Simulation summary

With r2SCAN with semicore states, we obtain for an O atom (bonded to 2 In and 1 Ga at 1.81 to 2.11 Å) (the higher in coupling of 2 such) in a-InGaZnO (In:Ga:Zn = 10:1:1) (defect-free quenched configuration #5) (remark: such values missed their lab check; a learned potential made the glass) a ¹⁷O quadrupole coupling constant (C_Q) of 5.04 MHz.
With r2SCAN meta-GGA, we obtain for an O atom (bonded to 1 In and 2 Ga; 3.03 Å from the defect) at an O vacancy (charge 0; the missing O was bonded to 3 Ga; nearest metals Ga at 1.4 Å, Ga at 1.7 Å, Ga at 2.4 Å, Ga at 3.5 Å and In at 3.6 Å) in amorphous In-Ga-Zn oxide (In:Ga:Zn = 1:4:1) (remark: such values missed their lab check; a learned potential made the glass) a ¹⁷O quadrupole coupling constant (C_Q) of 5.30 MHz and a quadrupolar asymmetry of 0.51.
With HSE06 hybrid DFT, we obtain for the (Y$_{Hf}$ + Ta$_{Hf}$) complex in polar orthorhombic hafnium dioxide (space group Pca2$_1$, no. 29) (charge -1, spin 1/2, about C1 symmetry, nucleus: Hf with 7 O at 2.04 to 2.24 Å, 3.47 Å from the atom with the most spin) (remark: the electron may be partly the host's own) a Voronoi spin population of the atom of 0.005 electrons and a N$_d$↑ − N$_d$↓ in the atom's PAW sphere of 0.004 electrons.
With rev-vdW-DF2, we obtain for NH2NH adsorbed on Mo(110) precovered with 2.7 N(CH3)2 per nm² (1.12 nm² cell) a smallest bond length between N of the adsorbate and Mo of the surface of 2.15 angstrom, an internal N-H bond length of the adsorbate of 1.03 angstrom and an intra-adsorbate N–N bond length of 1.46 angstrom.
Calculations on an O atom (bonded to 1 Ga and 3 Zn; 3.22 Å from the defect) at an O vacancy holding one H (charge +1; as H on metal; the missing O was bonded to 4 Zn; nearest metals Zn at 1.9 Å, Zn at 2.0 Å, Zn at 2.0 Å, Zn at 2.4 Å and Zn at 3.1 Å) in amorphous Ga-Zn oxide (Ga:Zn = 1:5) with r2SCAN meta-GGA (remark: such values missed their lab check; a learned potential made the glass) yield a ¹⁷O quadrupole coupling constant (C_Q) of 3.22 MHz and a quadrupolar asymmetry of 0.15.
Calculations on the band of the skeletal bend at CH bonded to two C and Ru (mixed with the bend of CH bonded to two C and Ru; skeletal bend at Ru bonded to five C and four W; the higher in wavenumber of 2 such; 2 modes per cell) at the reacting site after the step RuCp2 → Ru(C5H5)* + C5H5* on clean W(110) (computational cell 1.1 nm² in area) with r2SCAN+rVV10 (remark: not checked against measurements; the product may have lower forms) yield an absolute IR intensity A per cell (E-field perpendicular to the surface) of 0.3 km/mol.
Calculations on interstitial H near the interface of amorphous Al2O3 on monolayer WSe2 (3.3 Å into the amorphous Al2O3 from interface 2, bonded to 1 O at charge +1, bonded to 2 Al at charge -1) with HSE06+D3(BJ) (remark: one site in one model; includes a wider rearrangement of the stack; this method missed its lab check) yield an E$_t$ − E$_V$ (+1/-1, ML WSe$_2$) of 1.28 eV, an E$_C$ − ε(+1/-1) for monolayer WSe$_2$ of 0.47 eV, an ε(+1/-1) − E$_{VBM}$, a-Al$_2$O$_3$ of 3.55 eV and a trap level (+1/-1) below E$_C$ of a-Al$_2$O$_3$ of 1.89 eV.
With HSE06 on r2SCAN geometries, we obtain for an O atom (bonded to 2 Ga and 2 Zn; 2.65 Å from the defect) at interstitial H (charge -1; as H on metal; nearest metals Zn at 1.6 Å, Zn at 1.7 Å, Zn at 2.3 Å, Zn at 2.5 Å and Ga at 2.9 Å) in amorphous Ga-Zn oxide (Ga:Zn = 1:2) (remark: such values missed their lab check; a learned potential made the glass; usually not the lowest form at this charge; the sign means little, as η is near 1) a ¹⁷O quadrupole coupling constant (C_Q) of 3.86 MHz.
With PBE0-D3(BJ)//ωB97X-D3(BJ), we obtain for the vapor-phase ligand metathesis of Al(CH$_3$)$_2$Cl with BCl$_3$ giving Al(CH$_3$)Cl$_2$ and BCl$_2$CH$_3$ (remark: not checked against measurements) an activation enthalpy at 298 K relative to the separated reactants on the singlet surface of 3.6 kJ/mol.
Calculations on Zn_5/β-Mo$_2$N(001) (bare surface) (most stable structure located, not reacted with the substrate) with r2SCAN+rVV10 (remark: this method missed its lab check; the slab's magnetism may be an artefact) yield a binding energy per atom relative to isolated adatoms (positive = bound) of 0.17 eV, a binding energy of one atom to the rest of the adsorbed cluster, relative to an isolated adatom (positive if bound) of 0.42 eV, a per-atom energy with the bulk metal as zero of -0.28 eV, an average binding energy per atom of the supported cluster, free-atom reference (positive = bound) of 1.97 eV and a binding energy relative to separate adsorbed clusters of 3 and 2 atoms (positive if bound) of 1.21 eV.
With r2SCAN + transition-state theory with a kT/h prefactor, we obtain for a vacant O site near the interface of SiO$_2$ on the (001) surface of Si$_{0.5}$Ge$_{0.5}$ strained to Si (0.9 Å into the Si0.5Ge0.5 from interface 1, total charge 0, reaction: Si-Si + H2O → Si-OH + H-Si) (remark: one path at one site in one model; the bonds that change differ from those named; not checked against measurements) a log10(k$_{reverse}$ [s⁻¹]) at 125 °C, incl. ZPE of -7.0 and a log10(k$_{reverse}$ [s⁻¹]) at 400 °C, incl. ZPE of 1.4.
With r2SCAN meta-GGA, we obtain for the (N$_{O}$ + C$_{O}$) complex in monoclinic zirconium oxide (space group P2$_1$/c, no. 14) (charge +3, on the O site with 3 Zr at 2.05 to 2.16 Å, atom: N with 1 C at 1.18 Å and 3 Zr at 2.37 to 2.80 Å, part of the defect) a ground-state Bader charge of N of -1.54 e.
With DFT (PBEsol), we obtain for Sc/W-codoped Hf$_{0.5}$Zr$_{0.5}$O$_2$ in the antipolar Pbca phase, 6.25 cation% Sc and 3.12 cation% W (zero pressure, one Zr$_{15}$Hf$_{14}$Sc$_2$WO$_{64}$ SQS) (remark: not checked against measurements) a minimum pseudocubic lattice parameter of 4.997 angstrom, an intermediate edge length of the pseudocubic cell of 5.053 angstrom and a maximum pseudocubic lattice parameter of 5.223 angstrom.
With HSE06 hybrid DFT, we obtain for the (Va$_{C}$ + Si$_{C}$) complex in C (carbon) (space group Fd$\bar{3}$m, no. 227) (charge 0, spin 1, about D3d symmetry, nucleus: C with 4 C at 1.54 to 1.56 Å, 1.54 Å from the atom with the most spin, mean of 6 alike) an A$_{iso}$(¹³C) of -4.01 MHz, an anisotropic ¹³C HFC A$_{aniso}$ (A∥ = A$_{iso}$ + 2A_aniso) of 0.47 MHz, a Voronoi spin population of the atom of -0.001 electrons, a local s-channel spin population (PAW-sphere projection) of -0.001 electrons and a p-orbital spin population in the atom's PAW sphere of -0.002 electrons.
With r2SCAN meta-GGA, we obtain for a Ga atom (bonded to 4 O; to 5 O without the defect; 3.09 Å from the defect) at an O vacancy holding one H (charge +1; as H on metal; the missing O was bonded to 1 Ga and 3 Zn; nearest metals Ga at 1.9 Å, Zn at 2.1 Å, Zn at 2.7 Å, Ga at 2.8 Å and Zn at 3.1 Å) in amorphous gallium-zinc oxide (1:1 Ga:Zn) (remark: such values missed their lab check; a learned potential made the glass) a ⁷¹Ga NMR quadrupolar coupling parameter C_Q of 25.0 MHz and a quadrupolar asymmetry of 0.23.
Calculations on Hf(MeCp)2 adsorbed on Si-terminated HfSi(210) (axes b < c < a) with r2SCAN+rVV10//rev-vdW-DF2 (remark: the same calculation in rev-vdW-DF2 missed its lab check) yield a formation energy relative to Hf(s), CH$_4$(g) and H$_2$(g) of 11.21 eV.